AM05 gives a S-on-N substitution (next to 6 Ta) in Ta₂Nb₄C₃N₃ (P-3m1) (1 in 12) (remark: doubtful: it includes the strain energy of another functional's geometry) a substitution energy E_sub of 2.43 eV.
SCAN+rVV10 predicts that a Pb-on-Mn substitution in Sr₂Mn₂O₅ (Pbam) (1 in 8) (remark: not the ground state; doubtful: it includes the strain energy of another functional's geometry) has a substitution energy E_sub of 3.76 eV.
HSE06 predicts that a Rh-on-In substitution (site 1 of 2) in bixbyite In₂O₃ (Ia-3) (1 in 16) (remark: doubtful: it includes the strain energy of another functional's geometry) has a substitution energy E_sub of 1.77 eV.
r2SCAN gives a Sb-on-As substitution (4-fold site) in La₂MnIr₄As₃ (C222) (1 in 9) (remark: not the ground state) a substitution energy E_sub of 0.30 eV.
MS0 predicts that a Cl-on-O substitution (site 1 of 2) in Mg₂ScNbO₆ (R3) (1 in 24) (remark: doubtful: it includes the strain energy of another functional's geometry) has a substitution energy E_sub of 4.63 eV.
r2SCAN gives Au substituting for Ta (site 2 of 2) in 4Hb-TaSe2 (P63/mmc) (1 in 12) (remark: doubtful: it includes the strain energy of another functional's geometry) a substitution energy E_sub of 4.01 eV.
PET-OMat-S (machine-learned potential) predicts that an As-on-Te substitution (next to 4 Hg) in CdHgSeTe (P-4m2) (1 in 8) has a substitution energy E_sub of 0.80 eV.
SevenNet-0 (machine-learned potential) gives a Sn-on-In substitution in Sr₂MgIn₂ (P4/mbm) (1 in 12) a substitution energy E_sub of -0.54 eV.
HSE06 predicts that an Y-on-Eu substitution in EuPt₄In (F-43m) (1 in 4) (remark: doubtful: it includes the strain energy of another functional's geometry) has a substitution energy E_sub of -1.14 eV.
r2SCAN-L gives a Zr-on-Hf substitution in SrHfPt (P4/nmm) (1 in 8) (remark: doubtful: it includes the strain energy of another functional's geometry) a substitution energy E_sub of 0.05 eV.
HSE06 gives an In-on-Mn substitution in a sheet of HMnCl₃ (1 in 6) (remark: not the ground state; doubtful: it includes the strain energy of another functional's geometry) a substitution energy E_sub of 2.32 eV.
HSE06 predicts that V substituting for Te in Na2SiTeO6 (R3) (1 in 4) (remark: doubtful: two programs disagree under PBEsol) has a substitution energy E_sub of -1.84 eV.
PBEsol gives a Zn-on-Ga substitution in AgCd₂GaS₂Se₂ (Pm) (1 in 4) a substitution energy E_sub of -0.13 eV.
HSE06 predicts that a Ni-on-Bi substitution in MgBi₂O₆ (P4₂/mnm) (1 in 8) (remark: doubtful: it includes the strain energy of another functional's geometry) has a substitution energy E_sub of 3.79 eV.
r2SCAN+D4+SOC predicts that a Ga-on-Zn substitution in Au₃Zn (P-6m2) (1 in 9) (remark: doubtful: it includes the strain energy of another functional's geometry) has a substitution energy E_sub of 0.00 eV.
OFR2 gives a Sn-on-Ge substitution (8-fold site) in Pd₂₅Ge₉ (P-3) (1 in 9) (remark: doubtful: it includes the strain energy of another functional's geometry) a substitution energy E_sub of 0.21 eV.